{"compound": "C at the interface of a Σ13 (431)[-111] symmetric tilt bicrystal of fcc Cu", "system": "interstitial, 1.02 solute atoms per nm²", "method": "r2SCAN + Landauer transport", "remark": "this method missed its lab check on pure metals' clean boundaries; the solute changed the boundary's structure; may not be converged", "RA_doped − RA_clean [fΩ m²]": 0.116, "resistance-area product [fΩ m²]": 0.258, "average electron reflection coefficient [%]": 23.0, "Landauer G/A [×10¹⁵ S/m²]": 0.8915}